DFT results

## OH-saturated 4H-SiC(0001), each outermost Si carrying one OH, ordered monolayer of the silanetriol C6H7F9O3Si (O-H* + R-Si(OH)3 → O-Si(OH)2R* + H2O, R = 1H,1H,2H,2H-perfluorohexyl), areal density 3.49 nm⁻², 2-molecule supercell
optB88-vdW on rev-vdW-DF2 geometries results
remark: this kind of calculation missed its lab check; on the hexagonally stacked one of this polytype's two terraces; such changes were mostly too negative; the silanes aren't cross-linked; the uncoated slab has two close forms, which differ in work function
change in work function on coating (the step in the vacuum level, with no band bending): 1.38 eV

## clean (100) facet of MgO, ordered monolayer of the thiol C10H5F17S (R-SH → RS* + H*, R = 1H,1H,2H,2H-perfluorodecyl, H* on a surface anion), areal density 2.84 nm⁻², 1-molecule supercell
r²SCAN+rVV10 on rev-vdW-DF2 geometries results
remark: this kind of calculation missed its lab check; such changes were mostly too negative; protons moved, so the layer isn't quite the equation's product
change in work function on coating (the step in the vacuum level, with no band bending): -0.21 eV

## bare NiAl(110), ordered monolayer of the phosphonic acid C2H7O3P (R-PO(OH)2 → RPO3H* + ½ H2, R = ethyl), 3.46 molecules per nm², 2 per cell
BEEF-vdW on rev-vdW-DF2 geometries results
remark: this kind of calculation missed its lab check; such changes were mostly too negative
change in work function on coating: -1.66 eV

## pristine (111) facet of Al, ordered monolayer of the phosphonic acid C11H25O3P (R-PO(OH)2 → RPO3H* + ½ H2, R = undecyl), areal density 4.84 nm⁻², 1-molecule supercell
rev-vdW-DF2 results
remark: this kind of calculation missed its lab check; such changes were mostly too negative; a thicker slab binds a little more weakly
change in work function on coating: -2.05 eV

## bare Ta(110), ordered monolayer of the carboxylic acid C12H22O2 (R-COOH → RCOO* + ½ H2, R = undec-10-enyl), 3.72 molecules per nm², 2 per cell
BEEF-vdW on rev-vdW-DF2 geometries results
remark: this kind of calculation missed its lab check; such changes were mostly too negative; a carboxylate has bent over, and binds through its carbon too
change in work function on coating: -1.02 eV

## bare TiN(100), ordered monolayer of the carboxylic acid C12H25NO2 (R-COOH → RCOO* + ½ H2, R = 11-aminoundecyl), 4.48 molecules per nm², 2 per cell
BEEF-vdW on rev-vdW-DF2 geometries results
remark: this kind of calculation missed its lab check; such changes were mostly too negative
change in work function on coating: -0.56 eV

## clean (110) facet of RuAl, ordered monolayer of the thiol C4H10S (R-SH → RS* + ½ H2, R = butyl), areal density 3.19 nm⁻², 2-molecule supercell
r²SCAN+rVV10 on rev-vdW-DF2 geometries results
remark: this kind of calculation missed its lab check; r2SCAN+rVV10's magnetism here may be an artefact; such changes were mostly too negative
change in work function on coating: -1.19 eV

## Si(111), with one OH on each top Si atom, ordered monolayer of the silanetriol C4H12O3Si (O-H* + R-Si(OH)3 → O-Si(OH)2R* + H2O, R = butyl), areal density 3.91 nm⁻², 2-molecule supercell
BEEF-vdW on rev-vdW-DF2 geometries results
remark: this kind of calculation missed its lab check; such changes were mostly too negative; the silanes aren't cross-linked
change in work function on coating (the step in the vacuum level, with no band bending): 0.34 eV

## bare tetragonal SrTiO3(001), TiO2-ended, ordered monolayer of the thiol C6H6S (R-SH → RS* + H*, R = phenyl, H* on a surface anion), 2.2 molecules per nm², 2 per cell
BEEF-vdW on rev-vdW-DF2 geometries results
remark: this kind of calculation missed its lab check; such changes were mostly too negative
change in work function on coating (the step in the vacuum level, with no band bending): 0.43 eV

## uncovered (110) surface of SnO₂ with the rutile structure, ordered monolayer of the phosphonic acid C6H2F5O3P (R-PO(OH)2 → RPO3H* + H*, R = pentafluorophenyl, H* on a surface anion), areal density 3.11 nm⁻², 2-molecule supercell
rev-vdW-DF2 results
remark: this kind of calculation missed its lab check; sensitive to the slab's thickness; such changes were mostly too negative; protons moved, so the layer isn't quite the equation's product
change in work function on coating (the step in the vacuum level, with no band bending): -0.09 eV

## adsorbate-free β-phase Ga₂O₃(010), ordered monolayer of the amine C18H39N (R-NH2 → RNH2*, R = octadecyl), areal density 4.37 nm⁻², 3-molecule supercell
optB88-vdW on rev-vdW-DF2 geometries results
remark: this kind of calculation missed its lab check; such changes were mostly too negative; includes a rearrangement of the surface
change in work function on coating (the step in the vacuum level, with no band bending): -2.48 eV

## bare Pt(111), ordered monolayer of the phosphonic acid C12H27O3P (R-PO(OH)2 → RPO3H* + ½ H2, R = dodecyl), 4.28 molecules per nm², 2 per cell
rev-vdW-DF2 results
remark: this kind of calculation missed its lab check; such changes were mostly too negative
change in work function on coating: -2.19 eV

## pristine (111) facet of Rh, ordered monolayer of the phosphonic acid C10H6F17O3P (R-PO(OH)2 → RPO3H* + ½ H2, R = 1H,1H,2H,2H-perfluorodecyl), areal density 2.68 nm⁻², 1-molecule supercell
r²SCAN+rVV10 on rev-vdW-DF2 geometries results
remark: this kind of calculation missed its lab check; such changes were mostly too negative
change in work function on coating: -0.03 eV

## pristine (111) facet of Au, ordered monolayer of the alcohol C4H10O (R-OH → RO* + ½ H2, R = butyl), areal density 4.58 nm⁻², 1-molecule supercell
rev-vdW-DF2 results
remark: this kind of calculation missed its lab check; such changes were mostly too negative; without the herringbone reconstruction
change in work function on coating: -0.92 eV

## bare Ag(111), ordered monolayer of the phosphonic acid C6H6F9O3P (R-PO(OH)2 → RPO3H* + ½ H2, R = 1H,1H,2H,2H-perfluorohexyl), 2.78 molecules per nm², 1 per cell
BEEF-vdW on rev-vdW-DF2 geometries results
remark: this kind of calculation missed its lab check; such changes were mostly too negative
change in work function on coating: 1.24 eV

## unpassivated (10-10) face of wurtzite ZnO, ordered monolayer of the carboxylic acid C12H24O2 (R-COOH → RCOO* + H*, R = undecyl, H* on a surface anion), areal density 2.98 nm⁻², 1-molecule supercell
optB88-vdW on rev-vdW-DF2 geometries results
remark: this kind of calculation missed its lab check; such changes were mostly too negative
change in work function on coating (the step in the vacuum level, with no band bending): -0.70 eV

## pristine (0001) surface of hexagonal La₂O₃, ordered monolayer of the phosphonic acid C10H6F17O3P (R-PO(OH)2 → RPO3H* + H*, R = 1H,1H,2H,2H-perfluorodecyl, H* on a surface anion), areal density 2.49 nm⁻², 1-molecule supercell
optB88-vdW on rev-vdW-DF2 geometries results
remark: this kind of calculation missed its lab check; such changes were mostly too negative; protons moved, so the layer isn't quite the equation's product; includes a rearrangement of the surface
change in work function on coating (the step in the vacuum level, with no band bending): -0.30 eV

## Al₂O₃(1-102) (α phase, clean surface), ordered monolayer of the sulfonic acid C6H6O3S (R-SO3H → RSO3* + H*, R = phenyl, H* on a surface anion), areal density 4.11 nm⁻², 2-molecule supercell
BEEF-vdW on rev-vdW-DF2 geometries results
remark: this kind of calculation missed its lab check; such changes were mostly too negative
change in work function on coating (the step in the vacuum level, with no band bending): -1.80 eV

## clean (10-10) facet of GaN, ordered monolayer of the phosphonic acid C12H11O3P (R-PO(OH)2 → RPO3H* + H*, R = biphenyl-4-yl, H* on a surface anion), areal density 3.04 nm⁻², 1-molecule supercell
BEEF-vdW on rev-vdW-DF2 geometries results
remark: this kind of calculation missed its lab check; such changes were mostly too negative; protons moved, so the layer isn't quite the equation's product
change in work function on coating (the step in the vacuum level, with no band bending): 0.93 eV

## bare m-WO₃(001) surface, ordered monolayer of the thiol C11H25NS (R-SH → RS* + H*, R = 11-aminoundecyl, H* on a surface anion), areal density 3.69 nm⁻², 2-molecule supercell
rev-vdW-DF2 results
remark: this kind of calculation missed its lab check; such changes were mostly too negative; protons moved, so the layer isn't quite the equation's product
change in work function on coating (the step in the vacuum level, with no band bending): -2.44 eV

## bare WC(0001), ending in W, ordered monolayer of the thiol C12H26S (R-SH → RS* + ½ H2, R = dodecyl), 3.9 molecules per nm², 2 per cell
optB88-vdW on rev-vdW-DF2 geometries results
remark: this kind of calculation missed its lab check; such changes were mostly too negative; noisy by about 0.05 eV
change in work function on coating: -2.13 eV

## clean (100) facet of ZrN, ordered monolayer of the carboxylic acid C7H6O2 (R-COOH → RCOO* + ½ H2, R = phenyl), areal density 3.82 nm⁻², 2-molecule supercell
BEEF-vdW on rev-vdW-DF2 geometries results
remark: this kind of calculation missed its lab check; such changes were mostly too negative
change in work function on coating: 0.03 eV

## pristine (0001) facet of Co, ordered monolayer of the alkyne C20H38 (R-C≡CH → RCC* + ½ H2, R = octadecyl), areal density 3.81 nm⁻², 1-molecule supercell
optB88-vdW on rev-vdW-DF2 geometries results
remark: this kind of calculation missed its lab check; such changes were mostly too negative; noisy by about 0.05 eV
change in work function on coating: -1.20 eV

## clean (10-10) facet of AlN, ordered monolayer of the carboxylic acid C13H23F3O2 (R-COOH → RCOO* + H*, R = 12,12,12-trifluorododecyl, H* on a surface anion), areal density 4.32 nm⁻², 2-molecule supercell
optB88-vdW on rev-vdW-DF2 geometries results
remark: this kind of calculation missed its lab check; such changes were mostly too negative
change in work function on coating (the step in the vacuum level, with no band bending): 0.36 eV

## bare Nb(110), ordered monolayer of the phosphonic acid C8H19O3P (R-PO(OH)2 → RPO3H* + ½ H2, R = octyl), 4.34 molecules per nm², 1 per cell
BEEF-vdW on rev-vdW-DF2 geometries results
remark: this kind of calculation missed its lab check; such changes were mostly too negative
change in work function on coating: -2.23 eV

## uncovered (110) surface of TiO₂ with the rutile structure, ordered monolayer of the alcohol C4H10O (R-OH → RO* + H*, R = butyl, H* on a surface anion), areal density 3.49 nm⁻², 2-molecule supercell
r²SCAN+rVV10 on rev-vdW-DF2 geometries results
remark: this kind of calculation missed its lab check; sensitive to the slab's thickness; such changes were mostly too negative; protons moved, so the layer isn't quite the equation's product
change in work function on coating (the step in the vacuum level, with no band bending): -1.62 eV

## pristine (111) facet of Ir, ordered monolayer of the thiol C11H24OS (R-SH → RS* + ½ H2, R = 11-hydroxyundecyl), areal density 4.49 nm⁻², 2-molecule supercell
r²SCAN+rVV10 on rev-vdW-DF2 geometries results
remark: this kind of calculation missed its lab check; such changes were mostly too negative
change in work function on coating: -2.36 eV

## bare Re(0001), ordered monolayer of the amine C6H7N (R-NH2 → RNH2*, R = phenyl), 4.36 molecules per nm², 2 per cell
r²SCAN+rVV10 on rev-vdW-DF2 geometries results
remark: this kind of calculation missed its lab check; such changes were mostly too negative; not every molecule is bonded to the surface
change in work function on coating: -1.88 eV

## pristine (111) facet of Ni, ordered monolayer of the phosphonic acid C11H23O3P (R-PO(OH)2 → RPO3H* + ½ H2, R = undec-10-enyl), areal density 3.85 nm⁻², 1-molecule supercell
r²SCAN+rVV10 on rev-vdW-DF2 geometries results
remark: this kind of calculation missed its lab check; such changes were mostly too negative
change in work function on coating: -0.79 eV

## bare tetragonal W2N(001), of the β-Mo2N type, ordered monolayer of the thiol C10H5F17S (R-SH → RS* + ½ H2, R = 1H,1H,2H,2H-perfluorodecyl), 3.64 molecules per nm², 2 per cell
BEEF-vdW on rev-vdW-DF2 geometries results
remark: this kind of calculation missed its lab check; such changes were mostly too negative
change in work function on coating: 0.30 eV

## pristine (110) facet of W, ordered monolayer of the thiol C6HF5S (R-SH → RS* + ½ H2, R = pentafluorophenyl), areal density 3.54 nm⁻², 2-molecule supercell
r²SCAN+rVV10 on rev-vdW-DF2 geometries results
remark: this kind of calculation missed its lab check; such changes were mostly too negative; a packing with broken molecules is lower, so the layer may not last
change in work function on coating: -0.13 eV

## uncovered (110) surface of GeO₂ with the rutile structure, ordered monolayer of the carboxylic acid C13H26O2 (R-COOH → RCOO* + H*, R = dodecyl, H* on a surface anion), areal density 3.74 nm⁻², 2-molecule supercell
r²SCAN+rVV10 on rev-vdW-DF2 geometries results
remark: this kind of calculation missed its lab check; sensitive to the slab's thickness; such changes were mostly too negative
change in work function on coating (the step in the vacuum level, with no band bending): -2.57 eV